r2SCAN meta-GGA gives Zr5Si3 [I4/mcm] a d<sub>NN</sub>(Si–Si) of 2.51 Å and a minimum Zr–Si interatomic distance of 2.75 Å.

r²SCAN+rVV10 gives K2NaSmCl6 [P21/c] a VB1–VB2 splitting of 0.00 eV.

r2SCAN meta-GGA gives Nb<sub>3</sub>PdC [Cmcm] an average Bader volume of Nb of 14.5 Å3, an average Bader volume of Pd of 20.9 Å3 and an average Bader volume of C of 11.4 Å3.

r2SCAN meta-GGA gives HfFe<sub>5</sub> [F-43m] a computed E<sub>g</sub> (with SOC) of 0.00 eV.

r²SCAN+U predicts that La2TiVO6 [P21/c] has an EFG V<sub>zz</sub> (La) of -10.9 ×10²¹ V/m², an asymmetry parameter η of the La EFG tensor of 0.41, an unsigned quadrupole coupling constant (QCC) of La of 54.4 MHz, a highest NQR transition frequency for La of 11.4 MHz, an EFG V<sub>zz</sub> (Ti) of -0.57 ×10²¹ V/m² and an asymmetry parameter η of the Ti EFG tensor of 0.71.

r2SCAN meta-GGA gives PdAgAu<sub>2</sub> [Fm-3m] an ε<sub>2</sub> at 3 eV excluding the intraband (Drude) term of 8.9 and an ε<sub>2</sub> at 5 eV excluding the intraband (Drude) term of 4.6.

r²SCAN+U gives Cr<sub>2</sub>TcAsO<sub>6</sub> [P1] a minimum As–O interatomic distance of 1.80 Å, a minimum Tc–O interatomic distance of 1.90 Å and a minimum Cr–O interatomic distance of 1.95 Å.

r2SCAN meta-GGA predicts that CaTaNbIr<sub>2</sub> [I-4m2] has a minimum Nb–Ir interatomic distance of 2.58 Å, a minimum Ta–Ir interatomic distance of 2.58 Å and a minimum Ca–Ir interatomic distance of 3.40 Å.